First-principles data

Formula, Case, Method, Nearest-neighbor distance from adsorbate Ru to surface Ru [Å], "Shortest interfacial C–Ru bond, adsorbate C to surface Ru [Å]", "Shortest interfacial O–Ru bond, adsorbate O to surface Ru [Å]", r(Ru–O) within the adsorbate [Å], Longest intra-adsorbate O-C bond length [Å], Maximum C-C bond length within the adsorbate [Å]
Ru(hfac) adsorbed on Ru(0001), hfac: hexafluoroacetylacetonate, rev-vdW-DF2, 2.31, 2.20, 2.03, 1.91, 1.39, 1.53